Simulation summary

When Y2C3N6 in C2/m, #12 is calculated with DFT-PBEsol, the electron band mass is 0.78 m0.
We ran DFT-r2SCAN on MgYCuAs2 in P3m1 and found that its electron band mass is 0.50 m0.
When magnesium zirconium titanium oxide (Mg2ZrTiO6) in R3, #146 (m/n superlattice, m = 1, n = 1) is calculated with DFT-r2SCAN (remark: doubtful), the electron band mass is 2.43 m0.
When Zn4SeTe3 in R3m, #160 is calculated with PBEsol+U, the electron band mass is 0.10 m0.
When GeSi3 in I-42d, #122 is calculated with SCAN (remark: doubtful), the electron band mass is 0.26 m0.
When zircon-type lutetium vanadate in I41/amd, #141 is calculated with DFT-PBEsol, the electron band mass is 1.09 m0.
We ran GAM on BaSrOTe in Pma2 (2 + 2 superlattice) and found that its electron band mass is 0.40 m0.
We ran DFT-r2SCAN on Ga2Se2Te in I41md and found that its electron band mass is 0.40 m0.
When SiGeS4 in P21, #4 is calculated with rVV10, the electron band mass is 0.90 m0.
We ran DFT-PBEsol on indium orthoniobate in Cmcm, #63 and found that its electron band mass is 0.78 m0.
When strontium calcium molybdenum oxide (SrCaMo2O8) in I-4, #82 (m/n superlattice, m = 1, n = 1) is calculated with BLYP, the electron band mass is 2.67 m0.
We ran DFT-r2SCAN on calcium zirconium lead oxide (Ca2ZrPbO6) in C2/m, #12 and found that its electron band mass is 0.41 m0.